hexagonal GaCaSi [P6_3/mmc]; r²SCAN; calculated density 3.57 g/cm^3; energy above the lowest-energy combination of other phases 10 meV atom⁻¹; crystal binding energy relative to isolated atoms 3.72 eV per atom; N(E_F) 0.29 per eV per atom
tetragonal Tc2Ti [I4/mmm]; r²SCAN; calculated density 9.23 g/cm^3; energy above the lowest-energy combination of other phases 18 meV atom⁻¹; crystal binding energy relative to isolated atoms 6.14 eV per atom; N(E_F) 0.60 per eV per atom
ErSI [R-3m]; r²SCAN+rVV10; calculated density 5.96 g/cm^3; energy above the lowest-energy combination of other phases 28 meV atom⁻¹; vs measured: ErSI (hexagonal): density = 5.39 g/cm³ (X-ray density)
tetragonal MnBaGe [P4/nmm]; r²SCAN+rVV10; calculated density 5.59 g/cm^3; crystal binding energy relative to isolated atoms 3.80 eV per atom; N(E_F) 0.119 per eV per atom